DFT results

With DFT (PBEsol), we obtain for CoCu2I4 (I-42m) an a-axis lattice constant of 5.915 Å, a lattice parameter c of 11.56 Å, a crystal density of 5.695 g/cc and an average nearest-neighbor distance of 2.539 Å.
Calculations on HgCd3O4 (Pmmm) (-1.5% uniaxial strain along [010]) with r2SCAN meta-GGA yield an a-axis lattice constant of 3.381 Å, a lattice parameter b of 4.650 Å, a lattice parameter c of 6.782 Å, a crystal density of 9.372 g/cc, an average nearest-neighbor distance of 2.326 Å and a minimum first-shell distance around Hg of 2.325 Å.
Calculations on KNaTl2I4 (P2/m) with r2SCAN meta-GGA yield an a-axis lattice constant of 8.461 Å, a lattice parameter b of 4.873 Å, a lattice parameter c of 8.563 Å, a crystal density of 4.870 g/cc, an average nearest-neighbor distance of 3.407 Å and a conventional unit cell angle β of 109.1 degrees.
With DFT (PBEsol), we obtain for Al2B2GaN5 (R3m) an a-axis lattice constant of 2.917 Å, a lattice parameter c of 35.88 Å, a crystal density of 4.056 g/cc, an average nearest-neighbor distance of 1.693 Å, a minimum first-shell distance around N of 1.503 Å and a maximum first-shell bond length around nitrogen of 1.930 Å.